formula, symmetry, case, functional, result
w-BAs, -, Hᵢ defect, "r²SCAN, against HSE06's band edges", donor ionization energy 1.53 eV; interstitial hydrogen acceptor energy EA − EV 0.59 eV; ionisation energy of the defect's deepest level with respect to the closer band edge 0.59 eV
SrS₂, C2/c, Hᵢ defect, "r²SCAN, against HSE06's band edges", donor ionization energy 1.26 eV; interstitial hydrogen acceptor energy EA − EV 1.24 eV; ionisation energy of the defect's deepest level with respect to the closer band edge 1.24 eV
MoRe₂Se₄, P1̄, Hᵢ defect, "r²SCAN+rVV10, against HSE06's band edges", donor ionization energy 0.33 eV; interstitial hydrogen acceptor energy EA − EV 1.38 eV; ionisation energy of the defect's deepest level with respect to the closer band edge 0.33 eV
RbGaO2, I-42d, N on O's site, "r²SCAN, against HSE06's band edges", donor ionization energy 3.56 eV; height of the impurity acceptor level above the valence-band edge 2.94 eV; ionisation energy of the defect's deepest level with respect to the closer band edge 1.90 eV
Li₃AgTe₂, Cmcm, Hᵢ defect, "r²SCAN, against HSE06's band edges", donor ionization energy 1.46 eV; acceptor level above the VBM 1.05 eV; ionisation energy of the defect's deepest level with respect to the closer band edge 1.05 eV
Th₁₆As₂O₂₉, I4̄2m, Sc_Th defect, "r²SCAN, against HSE06's band edges", donor ionization energy 2.49 eV; acceptor level above the VBM 0.97 eV; ionisation energy of the defect's deepest level with respect to the closer band edge 0.97 eV; peak emission energy Eem of the defect 1.76 eV; classical carrier capture barrier ΔEb 1.02 eV
SrSn3S4, Cm, interstitial H, "r²SCAN, against HSE06's band edges", donor ionization energy 0.46 eV; interstitial hydrogen acceptor energy EA − EV 1.14 eV; ionisation energy of the defect's deepest level with respect to the closer band edge 0.46 eV
tetragonal CsPb2Br5, I4/mcm, Se on Br's site, "r²SCAN+rVV10, against HSE06's band edges", donor ionization energy 2.83 eV; height of the impurity acceptor level above the valence-band edge 1.05 eV; ionisation energy of the defect's deepest level with respect to the closer band edge 1.05 eV